{"compound": "beta-Y2NCl3", "method": "r²SCAN", "me* [m_e]": 1.41}
{"compound": "orthorhombic GaAl5P5As", "space_group": "No. 25", "system": "[001], [010] shear strain component = +6.75%", "method": "HSE12s", "me* [m_e]": 0.32}
{"compound": "Li3GaN2", "space_group": "Ia-3", "system": "-1% biaxial strain in the (110) plane", "method": "r2SCAN+D3(BJ)", "me* [m_e]": 0.35}
{"compound": "orthorhombic SnAu2S2Se", "space_group": "No. 36", "method": "DFT-LDA", "me* [m_e]": 0.27}
{"compound": "monoclinic C2H8N4O3", "space_group": "No. 14", "system": "at p = 1 GPa", "method": "r2SCAN+D4", "me* [m_e]": 2.38}
{"compound": "triclinic C22H12N2O2S", "space_group": "No. 2", "system": "at p = 1 GPa", "method": "HSE06+D3(BJ)", "remark": "doubtful", "me* [m_e]": 4.20}
{"compound": "Pb2GeSe4", "space_group": "P21/m", "system": "on the lattice of Ba2GeSe4", "method": "r²SCAN", "me* [m_e]": 0.32}
{"compound": "C10Br8N2", "space_group": "P21/c", "system": "at 1 GPa", "method": "optPBE-vdW", "me* [m_e]": 2.18}
{"compound": "orthorhombic Y2S2Se", "space_group": "No. 71", "system": "constrained to the Bi2S2Se lattice", "method": "DFT-LDA", "me* [m_e]": 0.44}
{"compound": "monoclinic SnMgN2O8", "space_group": "No. 12", "method": "GGA-PBEsol", "me* [m_e]": 0.47}
{"compound": "trigonal V2SnBaO8", "space_group": "No. 164", "method": "WC", "me* [m_e]": 3.13}
{"compound": "tetragonal SrLaGaO4 (strontium lanthanum gallate)", "space_group": "No. 107", "system": "constrained to the SrLaAlO4 lattice", "method": "GGA-PBEsol", "me* [m_e]": 0.62}